DFT results

the cleavage of COH* into OH* and a carbon adatom on the Si/Ti-terminated (131) facet of C54-phase TiSi2 (axis convention a < b < c) was studied in harmonic transition-state theory on rev-vdW-DF2 (remark: this method missed its lab check on barriers; the surface itself rearranges), where its log10 of the forward rate constant in s⁻¹ (200 °C) equals 10.2, its log10 of the forward rate constant in s⁻¹ (300 °C) equals 10.8, its log10 of the forward rate constant in s⁻¹ (400 °C) equals 11.2 and its log10 of the backward rate constant in s⁻¹ (300 °C, per site at unit coverages) equals -2.5.
monoclinic (P21/c) Hf0.5Zr0.5O2 with Ge on 6.25% of the cation sites (clamped to the polar phase's (001) plane at +1% biaxial strain, in its own lowest orientation, one quasi-random Hf15Zr15Ge2O64 cell) was studied in r2SCAN+rVV10 (remark: not checked against measurements), where its shortest edge of the pseudocubic cell equals 5.068 Å, its middle edge of the pseudocubic cell equals 5.136 Å and its longest edge of the pseudocubic cell equals 5.330 Å.
The step running along [01-1] that results from misorientation towards (111) on the (211) surface of Mo (#229) (unreconstructed, monatomic step, from vicinal (433), terrace width 6.3 Å) was studied in PBEsol (remark: the same calculation in r2SCAN+rVV10 missed its lab check; depends on the convention for the terraces' area, here their perpendicular projection), where its step formation energy per period equals 307 meV and its step formation energy per length equals 69.5 meV/Å.
the product complex of the gas-phase reaction WCl5 + Si(NH2)3 → WCl4 + SiCl(NH2)3 (triplet; second reactant: a molecular model of a K centre, which is a threefold Si with an unpaired electron; surface modeled: silicon nitride) was studied in ωB97M-V//ωB97X-D3(BJ) (remark: not checked against measurements; strong spin-orbit coupling is left out), where its enthalpy at 298 K relative to the separated reactants equals -373.5 kJ/mol.
Within r2SCAN, interstitial B in BN (F-43m) (charge -1) (remark: such values missed their lab check, which had only other elements) is found to have an initial-state B 1s binding-energy shift from the perfect crystal (one atom 0.0 Å from the defect's centre) of -5.31 eV, an initial-state B 1s binding-energy shift from the perfect crystal (mean over 2 atoms 1.5 Å from the defect's centre) of -3.16 eV, an initial-state B 1s binding-energy shift from the perfect crystal (mean over 2 atoms 2.2 Å from the defect's centre) of -1.33 eV and an initial-state B 1s binding-energy shift from the perfect crystal (mean over 2 atoms 2.5 Å from the defect's centre) of -0.45 eV.
oxygen-deficient Sc-doped rutile TiO2 (2 Ti-site Sc and 1 O vacancy in 8 f.u.) (most stable candidate in the search, (101) layer of P1 symmetry locked in plane to the MoO2 lattice) was studied in PBEsol (remark: not checked against measurements), where its lowest zone-center optical phonon (23-atom cell, no LO-TO splitting) equals 97 cm-1 and its highest zone-center optical phonon (23-atom cell, no LO-TO splitting) equals 805 cm-1.
the gas-phase reaction SnF2 → SnF + F was studied in r2SCAN-D4//PBE0-D3(BJ) (remark: spin-orbit coupling is treated only roughly), where its bond dissociation enthalpy at 298 K equals 509.6 kJ/mol.
The 24 Ga atoms in a-InGaZnO4 model prepared by cooling at 3 K/ps (defect-free, melt-quenched sample 7) was studied in r2SCAN with semicore states (remark: such values missed their lab check; a learned potential made the glass), where its mean size of the quadrupole coupling C_Q of ⁷¹Ga (over all) equals 17.3 MHz, its mean size of the quadrupole coupling C_Q of ⁷¹Ga (over the 17 bonded to 4 O) equals 17.5 MHz and its mean size of the quadrupole coupling C_Q of ⁷¹Ga (over the 7 bonded to 5 O) equals 16.7 MHz.
Interstitial Zn in cubic SrTiO3 (Pm-3m) was studied in DD-RSH-CAM, where its distance from the Zn atom to its nearest neighbour, O (charge +2) equals 1.94 Å.
The reaction Cd* + 2 F* + CH3COOH(g) → Cd vacancy + CdF(CH3COO)(g) + HF(g) at a top Cd atom (originally bonded to 7 F) on CdF2 (111) (surface unit cell of 1.50 nm²) was studied in RPBE//r2SCAN+rVV10 (remark: r2SCAN+rVV10 missed its lab check on which materials etch), where its overall reaction energy per atom removed equals 2.23 eV.
Within r2SCAN, an O atom (bonded to 4 In; 3.61 Å from the defect) at an O vacancy (charge +2; the missing O was bonded to 3 In; nearest metals In at 2.1 Å, In at 2.1 Å, In at 2.3 Å, In at 3.5 Å and In at 3.6 Å) in In2O3 in the amorphous state (remark: such values missed their lab check; a learned potential made the glass; includes a lasting rearrangement of the glass; the sign means little, as η is near 1) is found to have a quadrupole coupling C_Q of ¹⁷O of 2.26 MHz and a field-gradient asymmetry η of 0.97.
Within r2SCAN with HSE06 band edges + a polaron self-interaction correction, a Sc substitutional on Hf (Sc(Hf)) in monoclinic HfO2 (remark: less sure for a partly filled d or f shell; a charge may not be stable; the host's gap may be too narrow; this method missed its lab check) is found to have a transition level above valence band (+1/0) of 0.62 eV, a transition level below conduction band (+1/0) of 5.06 eV, a transition level above valence band (0/-1) of 0.81 eV and a transition level below conduction band (0/-1) of 4.88 eV.
Within RPBE//rev-vdW-DF2, SiCl3CH2CHCH2* → CH2CHCH2* + SiCl3* over the Si-terminated (011) facet of PtSi (b < a < c) (remark: not checked against measurements) is found to have a reaction energy (each species adsorbed separately) of -0.29 eV.
Within LAK on r2SCAN geometries, an H atom (neighbours In at 1.73 Å (which has 4 O), In at 2.20 Å (5 O); nearest O at 2.26 and 2.60 Å) at interstitial H (charge -1; as H on metal; nearest metals In at 1.7 Å, In at 2.2 Å, Zn at 2.3 Å, Zn at 3.4 Å and In at 3.5 Å) in amorphous indium gallium zinc oxide with an atomic ratio of In:Ga:Zn = 10:1:1 (remark: such values missed their lab check, which had only other elements; a learned potential made the glass; usually not the lowest form at this charge; includes a lasting rearrangement of the glass) is found to have a quadrupole coupling C_Q of ²H of 0.066 MHz and a field-gradient asymmetry η of 0.17.
Within LAK on r2SCAN geometries, an O atom (bonded to 2 In, 1 Ga and 1 Zn at 2.00 to 2.17 Å) in amorphous indium gallium zinc oxide with an atomic ratio of In:Ga:Zn = 2:2:1 (defect-free, melt-quenched sample 5) (remark: such values missed their lab check; a learned potential made the glass) is found to have a quadrupole coupling C_Q of ¹⁷O of 1.46 MHz.
Within ωB97M-V//ωB97X-D3(BJ), BF2Cl → BF2 + Cl (gas phase) (remark: not checked against measurements) is found to have a bond dissociation energy at 0 K of 5.31 eV.
an isolated pair of neutral Ni atoms (lowest electronic state found, spin-unrestricted) was studied in scalar-relativistic MP2 (remark: unlike r2SCAN's), where its net number of unpaired spins (0.3 Å apart) equals 2, its net number of unpaired spins (1.1 Å apart) equals 0.00, its net number of unpaired spins (1.3 Å apart) equals 0.00, its net number of unpaired spins (1.4 Å apart) equals 0.00, its net number of unpaired spins (1.5 Å apart) equals 0.00 and its net number of unpaired spins (2 Å apart) equals 0.00.
A Co substitutional on Ti (Co(Ti)) in TiAl3 (#139) (chemical-potential range limited by precipitation of the pure elements or by vacancies forming spontaneously, without other compounds as competing phases) was studied in optB86b-vdW on r2SCAN geometries (remark: not checked against measurements), where its solution energy (Ti-rich, Co from bulk Co) equals 1.32 eV and its solution energy (Al-rich, Co from bulk Co) equals -0.29 eV.
The reaction [C5H9O2]* + Ru(tmm)(CO)3 → [C5H9O2]Ru(tmm)(CO)2* + CO (Ru(tmm)(CO)3 = tricarbonyl(trimethylenemethane)ruthenium) at a full inhibitor layer of pivalic acid (bound by tBuCOOH + OH* → C5H9O2* + H2O; 2.8 per nm²), less one molecule per cell, on amorphous SiO2 with 4.1 OH/nm² (surface cell area 1.45 nm², p = 10 Pa) was studied in transition-state theory on rev-vdW-DF2//r2SCAN+rVV10 (remark: not checked against measurements; an unconfirmed saddle; one patch of a glass that a learned potential made; the slab has a lower form; with estimated vibrations), where its log10 of the net rate per site in s⁻¹, ignoring competing reactions (150 °C) equals -15.0, its log10 of the net rate per site in s⁻¹, ignoring competing reactions (250 °C) equals -12.3 and its log10 of the net rate per site in s⁻¹, ignoring competing reactions (350 °C) equals -10.4.
Within HSE06 + Boltzmann transport with a constant mean free path, L21 Ni2VAl (r2SCAN-relaxed structure) (remark: the same calculation in r2SCAN missed its lab check; the lattice has imaginary phonons at 295 K in one or more functionals) is found to have an ordinary weak-field Hall coefficient at 295 K (negative if electron-like) of 2.79 ×10⁻¹⁰ m³/C.
Within r2SCAN+rVV10, the etch step CHF3(g) → CHF2 (on 1 Si) + F (on 1 Si) (CHF3 breaking its C-F bond) on bare Si(100), with buckled dimers (p(2×2)) (1.18 nm² cell) (remark: not checked against measurements) is found to have an adsorption energy before reaction (negative if bound) of -0.26 eV and a reaction energy (from the separated reactants to the product) of -2.68 eV.
Within transition-state theory on optB88-vdW//r2SCAN+rVV10, the reaction [C5H7O2]* + Hf(NMe2)4 → NMe2* + [C5H7O2]Hf(NMe2)3* (Hf(NMe2)4 = tetrakis(dimethylamido)hafnium) at a full inhibitor layer of acetylacetone (enol) (bound by Hacac + OH* → C5H7O2* + H2O; 2.8 per nm²) on Cu native-oxide surrogate, Cu2O(100) with 5.6 bridging OH per square nanometer (surface cell area 1.43 nm², p = 10 Pa) (remark: not checked against measurements; from a constrained structure, not a true saddle; with estimated vibrations) is found to have a Arrhenius activation energy of the reaction from the adsorbed state (250 °C) of 1.84 eV, a log10 of the rate constant of the reaction from the adsorbed state in s⁻¹ (250 °C) of -7.8 and a log10 of the forward rate per site in s⁻¹, ignoring the reverse reaction (250 °C) of -16.2.
Within RPBE//rev-vdW-DF2, CH3C(O)NCH* → CH3C(O)NC* + H* on Ir(111) (remark: no saddle, as the path falls straight to the products) is found to have an energy of the proposed path's top above the adsorbed reactant of 0.33 eV.
the gas-phase reaction Hf(MeCp)Cl3 → Hf(MeCp)Cl2 + Cl was studied in ωB97M(2)//PBE0-D3(BJ) (remark: not checked against measurements), where its bond dissociation enthalpy at 298 K equals 489.9 kJ/mol.
the gas-phase reaction LaF3 + H2O → LaF2(OH) + HF was studied in r2SCAN-D4//PBE0-D3(BJ) (remark: not checked against measurements), where its reaction enthalpy at 298 K equals 65.3 kJ/mol.
An O atom (bonded to 2 In and 2 Zn; to 1 In, 1 Ga and 2 Zn without the defect; 2.52 Å from the defect) at interstitial H (charge -1; as H on metal; nearest metals Ga at 1.5 Å, In at 2.3 Å, Zn at 2.5 Å, Zn at 2.5 Å and Zn at 3.1 Å) in amorphous In-Ga-Zn oxide (In:Ga:Zn = 1:1:4) was studied in r2SCAN (remark: not checked against measurements; a learned potential made the glass; usually not the lowest form at this charge; includes a lasting rearrangement of the glass; without the cell's charged background, about 0.2 eV higher per unit of positive charge; with the core hole its sign may differ), where its initial-state O 1s binding-energy shift (relative to its element's mean in the defect-free film) equals -0.18 eV and its initial-state O 1s binding-energy shift (relative to the same atom without the defect) equals -0.27 eV.
Within HSE06 on r2SCAN geometries, a Ga atom (bonded to 5 O; 3.70 Å from the defect) at interstitial H (charge -1; as H on metal; nearest metals Ga at 1.6 Å, Ga at 2.1 Å, Ga at 2.8 Å, Ga at 2.8 Å and Ga at 3.5 Å) in amorphous Ga2O3 (remark: such values missed their lab check; a learned potential made the glass; usually not the lowest form at this charge) is found to have a quadrupole coupling C_Q of ⁷¹Ga of -24.9 MHz.
Ta(CH2)* on Al-terminated Al3Ta(110) was studied in optB88-vdW//rev-vdW-DF2 (remark: the same calculation in rev-vdW-DF2 missed its lab check), where its formation energy (against Ta(s), CH4(g) and H2(g)) equals 2.30 eV.
Within DD-r2SCAN, the Y–vacancy complex (Y(Al)–V(Al)) in 2H-AlN (spin magnetic moments of 3 and 2 μB in charge states 0 and -1, respectively) (remark: the spin is unsure; such values missed their lab check) is found to have a relaxation energy (charge 0, from the geometry of charge -1) of 0.63 eV, a Huang Rhys factor (charge 0, from the geometry of charge -1) of 10, an effective phonon energy (charge 0, along the 0/-1 configuration coordinate) of 50 meV, a relaxation energy (charge -1, from the geometry of charge 0) of 0.61 eV, a Huang Rhys factor (charge -1, from the geometry of charge 0) of 9.9 and an effective phonon energy (charge -1, along the 0/-1 configuration coordinate) of 51 meV.
Within CCSD(T)//ωB97X-D3(BJ), the gas-phase ion-pair formation e⁻ + EtC≡CEt → CH3CH2CCCH2⁺ + CH3⁻ + e⁻ (parent molecule: 3-hexyne) (remark: not checked against measurements) is found to have a thermochemical threshold energy at 0 K of 11.03 eV.
An O atom (bonded to 2 In and 2 Ga; 3.77 Å from the defect) at interstitial H (charge +1; as a hydroxyl; nearest metals Ga at 2.4 Å, Ga at 2.4 Å, Ga at 2.7 Å, Ga at 2.8 Å and Ga at 3.0 Å) in amorphous InGaO_x (In/Ga = 1/2) was studied in HSE06 on r2SCAN geometries (remark: such values missed their lab check; a learned potential made the glass; includes a lasting rearrangement of the glass; the sign means little, as η is near 1), where its quadrupole coupling C_Q of ¹⁷O equals -2.01 MHz.
the gas-phase dissociation MoO2(Me-amd)2⁺ → MoO2(Me-amd)⁺ + Me-amd (Me-amd: N,N'-dimethylacetamidinato) was studied in ωB97M-V//ωB97X-D3(BJ) (remark: not checked against measurements), where its dissociation energy at 0 K equals 2.75 eV.